At the HSE06 on r²SCAN geometries level, a Zn atom (bonded to 5 O; 3.89 Å from the defect) at an O vacancy holding two H (charge +2; as one H on metal and a hydroxyl; the missing O was bonded to 4 In; nearest metals In at 1.9 Å, In at 2.0 Å, In at 2.4 Å, In at 2.6 Å and In at 3.3 Å) in amorphous In-Zn-O with In:Zn = 2:1 (remark: such values missed their lab check; a learned potential made the glass; includes a lasting rearrangement of the glass) shows a zinc-67 quadrupolar coupling C_Q of 23.2 MHz. According to PBE0-D3(BJ)/SMD//B3LYP-D4, aqueous-phase Sc–N bond scission by HF + H3O⁺ in the ScN model cluster Sc(OH)2(H2O)-NHSc(OH)2(H2O) (pathway with the new ligand coordinating to the metal first, 3 additional explicit waters, preformed etchant complex at 1 mol/L) (remark: this method missed its lab check; includes the metal's uptake of water; the metal may hold too few waters; forms with a further bridge, which can be much lower, were left out) has a ΔG_TS1 relative to the sum of the isolated reactants (Sc–F bond making, T = 25 °C) of -118.2 kJ/mol, a free-energy change from the separated reactants to the second transition state (Sc–N bond scission accompanied by hydrogen transfer) at 25 °C of -130.5 kJ/mol and a Gibbs free energy change from the separated reactants to the product complex at 25 °C of -237.5 kJ/mol. According to r²SCAN+rVV10, the reaction Nb-O + CH3OH → Nb-OCH3 + H-O of one molecule with one Nb-O bond in amorphous phase of Nb2O5 (in the product state after cleavage of one typical Nb–O bond (length 2.05 Å, Nb–O–Nb angle 110°, Nb center bound to 7 O, departing O to 2 Nb)) (remark: a learned potential made the glass; other bonds change too; the attacked bond doesn't fully break) has a net charge on the attacked Nb by Bader partitioning of 2.86 e, a Bader charge q(O) of the leaving atom of -1.25 e, a net atomic charge of the molecule's O from Bader analysis of -1.14 e and a Bader charge on the transferred H atom of 0.68 e. At the r2SCAN level, a Ga atom (bonded to 4 O at 1.81 to 1.90 Å) in amorphous In-Ga-O with In:Ga = 1:5 (quenched sample no. 4, free of defects) (remark: such values missed their lab check; a learned potential made the glass) shows a NQCC C_Q for Ga-71 of 16.7 MHz and an asymmetry parameter of the nuclear quadrupole interaction of 0.81. At the r²SCAN+rVV10 level, an O atom (bonded to C, and to Hf of the surface) of intact adsorbed HCOOH on hydroxylated monoclinic HfO2(-111), with 2.3 terminal OH, 2.3 bridging OH and 2.3 H2O per nm² (coverage 0.76 per nm²) (remark: at best metastable, as a reacted form is lower) shows a r(O-C) of 1.25 Å, an O–Hf bond length to the surface of 2.22 Å and a height above the topmost non-hydrogen atom of the adsorbate-free surface of 0.3 Å. According to r2SCAN, one additional N atom incorporated in an amorphous Ta50N32O18 matrix (one cell, deepest site, neighbors: Ta (2.06 Å), Ta (2.11 Å), Ta (2.14 Å), Ta (2.20 Å), ZPE excluded) (remark: not checked against measurements; a cell of the glass isn't fully settled; a most stable site has a host atom moved to another place, and a lower one may have been missed; a learned potential made the glass) has an absorption energy per atom at the most stable site relative to N2 gas of -2.59 eV. At the LAK on r²SCAN geometries level, an In atom (bonded to 5 O; to 6 O without the defect; 2.39 Å from the defect) at an O vacancy (charge 0; the missing O was bonded to 2 In and 1 Ga; nearest metals Ga at 1.5 Å, In at 1.9 Å, In at 2.4 Å, In at 3.2 Å and Ga at 3.3 Å) in amorphous In-Ga oxide (In:Ga = 2:1) (remark: such values missed their lab check, which had only other elements; a learned potential made the glass) shows a ¹¹⁵In NMR quadrupolar coupling parameter C_Q of 157 MHz. At the r2SCAN level, F occupying an off-center position inside the Ru vacancy in Ru (P63/mmc) (supercell, N_sites = 96) shows an intermediate eigenvalue of the elastic dipole tensor of 1.2 eV and a largest eigenvalue of the elastic dipole tensor of 1.2 eV.